Calculated properties

CdI₄V, isolated sheet | WC | largest spin moment on one atom: 2.977 μB
BaCoS2O8 [C2/m] | HSE06 hybrid DFT | largest spin moment on one atom: 2.766 μB | median energy of the optical transitions: 16.01 eV
ZrTe (zirconium monotelluride), neutral zirconium-on-tellurium antisite defect in a sheet, cell size N_atoms = 36 | HSE06 hybrid DFT | largest spin moment on one atom: 0.223 μB
K₂O₄OsRb [I4̄m2, No. 119], (100) surface, film thickness 12.7 Å | GGA-PBEsol | largest spin moment on one atom: 0.512 μB
As₂BaFeMn [I4̄m2, No. 119] | r²SCAN+rVV10 | largest spin moment on one atom: 3.901 μB
MoO₂ (molybdenum dioxide) [Fm3̄m, No. 225], (110) surface, film thickness 8.7 Å | HISS | largest spin moment on one atom: 1.473 μB
CoCuF₆ [C2/m, No. 12] | r²SCAN+rVV10 | largest spin moment on one atom: 3.226 μB
AuCoK₂O₄ [Amm2, No. 38] | r2SCAN meta-GGA | largest spin moment on one atom: 1.628 μB
CoCr₂GaO₆ [R3, No. 146] | WC | largest spin moment on one atom: 2.733 μB
perovskite O₃ScV | GGA-PBEsol | largest spin moment on one atom: 1.506 μB
Ra2ScPtO6 [Fm-3m], Ir substituting for Pt, 1 in 4 | GGA-PBEsol | largest spin moment on one atom: 0.992 μB
Co₂F₆Ra [P3̄1m, No. 162] | GGA-PBEsol | largest spin moment on one atom: 2.676 μB